DFT results

Formula & System & Functional & Remark & C 1s XPS binding energy referred to the vacuum level of the surface before adsorption and calibrated to a single measured peak [eV] \\
\hline
α-cristobalite SiO₂(101) slab with single (Q3) silanols at a coverage of 4.9 nm⁻² & C atom (in C10H18HfNO; bonded to H, 2 C and Hf; one of 5 alike) of the adsorbed product of the step O-Hf(C5H5)(NMe2)2* + iPrOH → O-Hf(C5H5)(NMe2)(OiPr)* + HNMe2 (earlier: HfCp(NMe2)3 binds at O-H and loses NMe2 as HNMe2), θ = 0.61 nm⁻² & PBEsol ΔSCF on r²SCAN+rVV10 geometries & its lab check passed, but had no case like this; the product may have lower forms & 290.24 \\